## gas-phase electron-impact dissociative ionization SiFCl3 + e⁻ → Cl⁺ + SiFCl2 + 2e⁻
CCSD(T)//ωB97X-D3(BJ) results
remark: not checked against measurements
0 K thermochemical threshold energy: 17.72 eV

## amorphous HfO2 surface with a starting OH density of 6.7 nm⁻², of which 5.0 nm⁻² has been replaced by chlorine, surface unit cell of 1.20 nm²
r2SCAN+rVV10 results
remark: a rebuilt layer, which a real surface needn't reach; one patch of a glass that a learned potential made
valence band edge of the slab, referenced to the vacuum level: -7.72 eV
vacuum-aligned CBM energy of the slab: -3.43 eV